Compound & Symmetry & System & Functional & Result \\
\hline
MnCdPI & P3m1 & - & PBEsol & DOS near E_F (about ±0.2 eV) 0.503 states/eV per atom; average electron speed at the Fermi level 3.603 10⁵ m/s; spin polarization P close to the Fermi level -21.00 %; maximum local spin moment 3.687 Bohr magnetons \\
Cs2HgS2 & Pbam, orthorhombic & - & MACE-MPA-0 (machine-learned potential) & volume 39 Å3/atom \\
SnGeO4 & Pmn21, orthorhombic & - & PBEsol & lattice parameter along the a axis 3.066 Å; lattice parameter b 9.231 Å; cell length c 4.575 Å; crystal density 6.548 g/cm^3; average nearest-neighbor distance 1.941 Å; shortest bond length from Ge to its first coordination sphere 1.885 Å \\
HfSSe & C2/m, monoclinic & - & LDA & harmonic mean of the directional hole effective masses 0.238 mₑ \\
Cs2PtAuO6 & Fm-3m, cubic & under 10 GPa & PBE & volume 14 Å3/atom \\
LuIn3 & Pm-3m, cubic & - & PBEsol & E_form -0.4 eV/atom \\
FeCo3Ni & Cm, monoclinic & - & PET-OMat-S (machine-learned potential) & E_form 0.0 eV/atom \\
HfSi3O8 & C2, monoclinic & - & PET-OMAD-S (machine-learned potential) & volume 18 Å3/atom \\